{"compound": "Hf2TiNb3N6", "space_group": "P3m1, trigonal", "method": "DFT-PBE", "bulk modulus [GPa]": 284}
{"compound": "ordered Hf0.75Zr0.25O2", "space_group": "P1, triclinic", "method": "SevenNet-0 (machine-learned potential)", "bulk modulus [GPa]": 167}
{"compound": "Al4N3F3", "space_group": "C2, monoclinic", "method": "PET-MAD-S 1.6 (machine-learned potential)", "bulk modulus [GPa]": 129}
{"compound": "Si5C7", "space_group": "P1", "method": "GFN1-xTB (tight binding)", "bulk modulus [GPa]": 197}
{"compound": "CsAg2I3", "space_group": "Cmcm", "method": "PET-OMAD-S (machine-learned potential)", "bulk modulus [GPa]": 10}
{"compound": "ordered Mg0.25Cd0.25Zn0.5O", "space_group": "P3m1, trigonal", "method": "DFT (LDA)", "bulk modulus [GPa]": 138}
{"compound": "K4ZnAsP", "space_group": "R3m, rhombohedral", "method": "DFT-PBEsol", "bulk modulus [GPa]": 19}
{"compound": "Li3Cu2Cl5", "space_group": "C2/m, monoclinic", "method": "DFT-PBE", "bulk modulus [GPa]": 17}